Simulation summary

ScDy<sub>3</sub>Tl<sub>4</sub>S<sub>8</sub> in R-3m, #166; r2SCAN+rVV10; first-neighbor distance r(Sc–S) 2.64 Å; first-neighbor distance r(Dy–S) 2.72 Å; first-neighbor distance r(Tl–S) 3.18 Å
BiAgOF<sub>2</sub> in Cmcm, #63; r2SCAN meta-GGA; first-neighbor distance r(Ag–O) 2.23 Å; first-neighbor distance r(Bi–O) 2.23 Å; first-neighbor distance r(Bi–F) 2.30 Å
C<sub>13</sub>H<sub>13</sub>ClN<sub>4</sub>O<sub>7</sub> in P-1, #2; r2SCAN+rVV10; first-neighbor distance r(H–N) 1.02 Å; first-neighbor distance r(C–H) 1.08 Å; first-neighbor distance r(C–O) 1.23 Å; first-neighbor distance r(O–N) 1.23 Å; first-neighbor distance r(C–N) 1.34 Å; nearest-neighbour C–C distance 1.38 Å
Al<sub>12</sub>Pt<sub>6</sub>Ca in R-3m, #166; r2SCAN meta-GGA; first-neighbor distance r(Pt–Al) 2.51 Å; first-neighbor distance r(Ca–Al) 3.19 Å